Calculated properties

| crystal | symmetry | case | method | remark | result |
|---|---|---|---|---|---|
| otherwise H-covered Si(110) | - | reaction H2O(g) → OH* + H* (dissociative adsorption) at two bonded surface atoms (bare Si and bare Si), 1.25 nm² cell | r²SCAN+rVV10 | not checked against measurements | adsorption energy before reaction (negative if bound) -0.96 eV; energy of reaction, from isolated reactants to product -2.91 eV |
| bare Ru(0001) surface | - | reaction aniline → NHPh* + H* (dissociative adsorption), 1.01 nm² cell | r²SCAN+rVV10 | this method missed its lab check on barriers | activation barrier relative to the adsorbed state 0.95 eV; ΔE‡ measured from the infinitely separated reactants -2.53 eV; reverse barrier 0.68 eV |
| amorphous oxide of Ga and Zn in the atomic ratio 2:1 | - | Ga atom (bonded to 4 O at 1.83 to 1.91 Å), defect-free, quenched sample 1 | HSE06 on r²SCAN geometries | such values missed their lab check; a learned potential made the glass | ⁷¹Ga quadrupole coupling constant (C_Q) -9.9 MHz |
| Al | Fm-3m, No. 225 | O_i-S_Al defect pair (S off-center), 108-site supercell | PBEsol on rescaled r²SCAN geometries | not checked against measurements; takes r2SCAN's k-mesh correction, which is too large for this functional; may include binding to the vacancy beside S | maximum binding energy among the configurations examined (attraction positive) 0.266 eV |
| wurtzite AlN with Ca on 8.33% of the cation sites and O on 8.33% of the anion sites | - | stress-free, one quasi-random Al44Ca4N44O4 cell, single domain | r²SCAN+rVV10 | this method missed its lab check | d33 piezoelectric coefficient 7.2 pm/V; d31 piezoelectric coefficient -2.9 pm/V; d15 piezoelectric coefficient -3.2 pm/V; d33,f of a substrate-clamped film along the c axis 5.20 pm/V |
| RhSi | Pnma, No. 62 | migration of the O interstitial, in the fastest direction, along [010], under 1 bar of O2, as if the solution stayed dilute and no compound formed | PBEsol + harmonic transition-state theory on rescaled r²SCAN geometries and vibrations | not checked against measurements; rough, as the barrier is comparable to kT | common logarithm of the permeability coefficient in atoms per metre per second at 100 °C 10.7; common logarithm of the permeability coefficient in atoms per metre per second at 400 °C 13.7; common logarithm of the permeability coefficient in atoms per metre per second at 800 °C 15.2 |
| reaction of Ge(OH)3-NHGe(OH)3 (a model cluster for the oxidized germanium nitride surface) with H2O2 in water that breaks the Ge–N bond without O–O cleavage | - | 3 further explicit waters, etchant at 1 mol/L, associative path | ωB97M-V/C-PCM//B3LYP-D4 | this method missed its lab check; the change with temperature is unreliable | log10 of the pseudo-first-order Eyring rate constant per bond in s⁻¹ at 80 °C and 1 mol/L etchant 1.7 |
| Si dangling bond (backed by two O and one Si) with P in place of the Si near the interface of SiO2 on Si(110) | - | 1.4 Å into the amorphous SiO2 from interface 1 | TASK | one site in one model; shallow levels aren't counted | single stable charge state over the full range of E_F in the Si gap 0.00 e |